Computed values

Sr2NiIrO6 [P1] by r²SCAN+U → shear modulus 41.1 GPa, elastic modulus (E) 113 GPa, Poisson ratio 0.38, ρ 7.12 g/cm^3, bulk modulus B 151 GPa, universal elastic anisotropy (AU) 3.0
Ca3Au2Sn4 [#12], Sn-119 Moessbauer spectrometry by r2SCAN meta-GGA → average Mössbauer isomer shift (IS) referenced to CaSnO3 or SnO2 2.03 mm/s
Ni7(TeO3)6Cl2 [#148] by r²SCAN+U → hole effective mass in the ab plane 4.8 m_e, hole effective mass along the c axis 3.9 m_e
La3Ni2Al2 [#57] by r2SCAN meta-GGA → Al 3p orbital occupancy per atom 2.2, aluminum 3p band centre (filled states only, Fermi level at zero) -1.80 eV